a-SiO2 slab with a surface OH concentration of 4.1 per nm², reaction O-H* + SiH3(NiPr2) → O-SiH2(NiPr2)* + H2 (first ligand exchange), 1.45 nm² cell | HSE06-D3(BJ)//r2SCAN+rVV10 (remark: not checked against measurements; one patch of a glass that a learned potential made) | reactant Ead (negative for exothermic adsorption): -1.17 eV
Si(100)-(2×1), with one H on each dimer atom, etch step I(g) → I (on its neighbour Si and a further Si), with the surface's Si-Si parted (the first reaction of I• near the Si-Si back bond of (*Si)2(*SiH)SiI), 1.18 nm² cell | RPBE//r2SCAN+rVV10 (remark: not checked against measurements; the gas has taken charge in one state, which semilocal DFT tends to put too low; without the halogen atom's spin-orbit coupling) | binding energy of the reactant on the surface before reaction (negative if bound): -0.05 eV
Ge(111):H, reaction Ga(CH3)3(g) + H* → Ga(CH3)2* + CH4(g) (exchange with a surface group; the two bonds swap partners) at a surface Ge atom, 1.25 nm² cell | RPBE//r2SCAN+rVV10 (remark: not checked against measurements) | pre-reaction adsorption energy, negative when bound: 0.19 eV | energy of the separated products relative to the separated reactants: -0.79 eV | energy of the adsorbed products relative to the separated reactants, before desorption: -0.60 eV | E_des (product): -0.20 eV